DFT results

HgSe2Zn (space group R3m, #160) | r2SCAN+rVV10 | D_calc: 6.89 g/cm^3 | energy relative to competing phases: 43 meV/atom | cohesion energy: 2.46 eV per atom
ZnNi2O4 (space group I41/a) | r2SCAN+DMFT at 600 K | DMFT fractional weight of one magnetic ion species in the states at the poorer gap edge: 54 %
AlNiV (space group P4mm, #99) | r2SCAN meta-GGA | D_calc: 5.97 g/cm^3 | energy relative to competing phases: 96 meV/atom | cohesion energy: 4.68 eV per atom | electronic DOS g(EF): 0.46 per eV per atom
SbScTe3 (space group R3m, #160), (01-18) facet | r2SCAN+rVV10 | surface energy γ: 0.46 J/m2